Simulation summary

InN (space group F-43m)
functional: SOGGA11
calculated Eg: 0.00 eV
measured: band gap 0.61 eV (zincblende, direct)